With r²SCAN, we obtain for Si: silicon with 2 B, 1 F and 1 H added, and 1 Si removed, in charge state −1, structure 462253 a ΔE vs. initial structure of -0.36 eV.